Calculated properties

Sr2ScAuO6 [Fm-3m], at 9 GPa | DFT-PBEsol (remark: doubtful) | hole mass (harmonic mean over directions): 1.983 m_e
Ga2SeSTe [Cc], +4.5% shear strain between [010] and [001] | DFT-HSE06 | computed band gap: 2.69 eV
Ta5S8 [C2/m], at 4.5 GPa | DFT (LDA) | density of states within about 0.4 eV of the Fermi level: 0.350 states/eV per atom
Hf5IrGa2 [I4/mmm] | DFT-PBEsol | elastic constant C33: 160.8 GPa | elastic constant C44: 75.29 GPa | Poisson's ratio (Hill average): 0.331 | longitudinal speed of sound in a polycrystal: 3.857 km/s | transverse speed of sound in a polycrystal: 1.937 km/s | elastic Debye temperature: 246.0 K
NbAu2 [P6/mmm], -1.5% biaxial strain in the (11-20) plane | DFT-r2SCAN (remark: doubtful) | mean Fermi velocity: 6.161 10⁵ m/s
C12H36Cl12O6S6Tc3 [P-1] | r2SCAN+rVV10 | magnetic moment: 0.12 μB/atom
FePSe [Immm] | DFT-r2SCAN | magnetic moment: 0.59 μB/atom
K2CuAgHf2Se6 [Amm2] | SevenNet-0 (machine-learned potential) (remark: without LO-TO splitting) | highest zone-center phonon: 186 cm-1
UPt2In [I4/mmm], +1% biaxial strain in the (001) plane | DFT-r2SCAN (remark: doubtful) | density of states within about 0.4 eV of the Fermi level: 0.909 states/eV per atom | largest spin moment on one atom: 2.207 μB | energy relative to the unstrained cell: 1.943 meV/atom | mean in-plane stress, positive in tension: 1.522 GPa
Ti2PdCuGa4 [Amm2] | DFT-r2SCAN | volume: 15.2 Å³/atom
calcium fluosilicate (CaSiF6) [R-3] | sX-LDA | electron effective mass: 0.57 m_e
LaZnGa [Imm2] | rev-vdW-DF2 | density of states within about 0.2 eV of the Fermi level: 0.609 states/eV per atom